| Compound | System | Method | Result |
|---|---|---|---|
| adsorbed CF₃C(O)CC(CF)O on Cu(111) | - | rev-vdW-DF2 | minimum adsorbate–surface C–Cu distance 1.99 Å; minimum adsorbate–surface O–Cu distance 2.04 Å; length of the longest O-C bond within the adsorbed species 1.33 Å; longest intra-adsorbate C-C bond length 1.54 Å; length of the longest C-F bond within the adsorbed species 1.37 Å |
| HexSH adsorbed on bare Cu2O(111) | intact molecule, surface coverage 0.81 nm^-2 | r²SCAN+rVV10 | shortest C-Cu bond length between adsorbate and surface 2.35 Å; shortest S-Cu bond length between adsorbate and surface 2.16 Å; shortest H-Cu bond length between adsorbate and surface 1.84 Å; shortest donor-H-to-acceptor distance in S-H···O hydrogen bonds from the adsorbate 2.23 Å; largest change in d(C–H) from the free to the adsorbed molecule 0.032 Å; largest change in d(S–C) from the free to the adsorbed molecule 0.018 Å |